Calculated properties

When Rh₂ScSn₂ (space group P4/nmm, tetragonal) (non-spin-polarized) is calculated with r2SCAN, the formation energy is -0.52 eV per atom.
We ran the study of a defect (r2SCAN, against HSE06's band edges) on the point defect Feᵢ in orthorhombic O₅TiY₂ and found that its defect's formation energy in mid-gap, under the growth that favours it is 1.62 eV and its interstitial's formation energy in mid-gap, from its element is 1.62 eV.
We ran r2SCAN on AgIn₂ (space group Fm3̄m, cubic) and found that its density is 7.74 g/cm³, its energy above competing phases is -20 meV/atom, its cohesive energy is 2.62 eV/atom and its states at Fermi level is 0.34 per eV per atom.
When ORu₃₆ (space group P3̄m1, trigonal) (non-spin-polarized) is calculated with r2SCAN, the density is 12.26 g/cm³, the cohesive energy is 6.16 eV/atom and the states at Fermi level is 0.777 per eV per atom.
When Mg2CoGa3 (space group P63/mmc) is calculated with r2SCAN, the volume is 15.6 Å³ per atom.
When the (10-11) surface of Ni2As (space group P-62m) is calculated with the study of adsorption in HSE06+D4 (starting from r2SCAN's structures), the adsorption energy of C by HSE06+D4 is 2.472 eV, the adsorption energy of CH3 by HSE06+D4 is 0.31 eV and the adsorption energy of C less that of CH3 by HSE06+D4 is 2.16 eV.
When Ba3(PO4)2 (space group R-3m) is calculated with r2SCAN, the density is 5.22 g/cm³, the energy above competing phases is -143 meV/atom and the cohesive energy is 5.87 eV/atom. As measured, it has a density of 5.25 g/cm³.
We ran r2SCAN on Ba₂Br₂O (010) (space group Ibam, orthorhombic) and found that its semilocal electron affinity is 1.64 eV and its semilocal ionisation energy is 5.38 eV.
We ran r2SCAN on Sr2IrTaO6 (space group C2/m) and found that its formation energy is -2.68 eV per atom.
When Al₂C₂V₃W (space group P3m1, trigonal) is calculated with r2SCAN, the elongation of the equilibrium shape is 1.15, the flatness of the equilibrium shape is 1, the share of the equilibrium shape on its main form of face is 46 %, the mean surface energy of the equilibrium shape is 2.43 J/m², the formation energy of a 5 nm particle is -0.216 eV per atom and the sphericity of the equilibrium shape is 0.92.
When NiAs-type CoSb (space group P6₃/mmc, hexagonal) is calculated with r2SCAN, the formation energy is -0.03 eV per atom. In experiments on it, the formation enthalpy is -41.8 kJ/mol (γ).
We ran r2SCAN+rVV10 on HgLi₂Se₄Si (101) (space group I4̄2m, tetragonal) and found that its surface energy is 0.46 J/m².
We ran r2SCAN+rVV10 on MgGe2O5 (space group P-1) and found that its elongation of the equilibrium shape is 1.17, its flatness of the equilibrium shape is 1.27, its share of the equilibrium shape on its main form of face is 22 %, its mean surface energy of the equilibrium shape is 1.44 J/m², its formation energy of a 5 nm particle is -2.066 eV per atom and its sphericity of the equilibrium shape is 0.907.
When GdPd (space group Cmcm, orthorhombic) is calculated with r2SCAN, the elongation of the equilibrium shape is 1.1, the flatness of the equilibrium shape is 1, the share of the equilibrium shape on its main form of face is 47.7 %, the mean surface energy of the equilibrium shape is 1.07 J/m², the formation energy of a 5 nm particle is -0.650 eV per atom and the sphericity of the equilibrium shape is 0.91.
We ran r2SCAN+D4 on SeSi (space group Cmc2₁, orthorhombic) and found that its density is 3.61 g/cm³ and its energy above competing phases is 48 meV/atom.
When Cl₃H₄NPb (space group Pnma, orthorhombic) is calculated with r2SCAN+rVV10, the formation energy is -0.94 eV per atom.
When the (112) surface of Sr3AlO4F (space group I4/mcm) is calculated with r2SCAN, the surface energy is 1.01 J/m².
When the point defect Cᵢ in Ti3P-type GeTa₃ is calculated with r2SCAN, the binding energy of one added C atom is 0.04 eV, the volume that one added C atom takes up is 5.2 Å³ and the change of the cell's net moment with one C atom added is 0.00 μB.
We ran r2SCAN+rVV10 on S₂Sc₄Te (001) (space group Cmcm, orthorhombic) and found that its work function is 3.41 eV.
We ran r2SCAN on CuLu₇O₃₂Y₈ (011̄) (space group P1, triclinic) (remark: may be polar) and found that its surface energy is 1.32 J/m².
We ran r2SCAN on Co₅Fe₄Ge (201̄) (space group C2/m, monoclinic) and found that its surface energy is 2.52 J/m².
When AlAs₃Ca₂Pt₇ (space group I4̄m2, tetragonal) is calculated with r2SCAN, the density is 12.10 g/cm³, the energy above competing phases is 24 meV/atom, the cohesive energy is 5.17 eV/atom and the states at Fermi level is 0.31 per eV per atom.
We ran r2SCAN+rVV10 on the (10-14) surface of InGeTe2 (space group R-3m) and found that its surface energy is 0.37 J/m².
When NiO₄₈Rh₈Sr₇Te₈ (space group P1, triclinic) is calculated with r2SCAN, the shear modulus is 43 GPa and the Young's modulus is 111 GPa.
When Hf₃TiV₈ (112) (space group Cm, monoclinic) is calculated with r2SCAN, the surface energy is 2.14 J/m².
We ran r2SCAN+rVV10 on Sb₂Sc₃Se (space group Immm, orthorhombic) (remark: metallic, and in good metals electrons carry most of the heat) and found that its Debye mean of the sound speeds is 3.25 km/s, its highest sound speed in any direction is 5.79 km/s, its lowest sound speed in any direction is 2.47 km/s, its acoustic impedance of a polycrystal is 27.5 MRayl and its least lattice thermal conductivity at 300 K by Cahill's model is 0.69 W/(m K).
We ran the study of a defect (r2SCAN, against HSE06's band edges) on the point defect Mo_P in beta-P₂Zn and found that its defect's formation energy in mid-gap, under the growth that favours it is 4.15 eV.
When BaEuO₆Zr₂ (space group P4/mmm, tetragonal) is calculated with HSE06, the theoretical band gap is 2.44 eV.
When the point defect Cu_Mg in olivine GeMg₂O₄ is calculated with the study of a defect (r2SCAN, against HSE06's band edges), the defect's formation energy in mid-gap, under the growth that favours it is 0.61 eV.
We ran r2SCAN+rVV10 on K2In2Te3 (space group C2/m) and found that its formation energy is -0.88 eV per atom.
We ran HSE06 on MgO₆Sr₂Te (space group C2/m, monoclinic) and found that its theoretical band gap is 4.73 eV.
When the (0001) surface of BaCu (space group P63/mmc) is calculated with RPBE (remark: on (0001), next to Ba and Cu), the barrier to splitting gaseous N2 in RPBE is 1.80 eV, the energy of N2's fragments side by side in RPBE is 0.42 eV and the transition-state energy for splitting N2 in RPBE is 1.795 eV.